* S2 Se1 Sr6 Te3 (space group C2, #5): optB88-vdW (remark: doubtful: it includes the strain energy of another functional's geometry) enthalpy of mixing ΔH_mix from the C2/m end members Sr₆S₅Se and Sr₆Te₅Se 36.78 meV/atom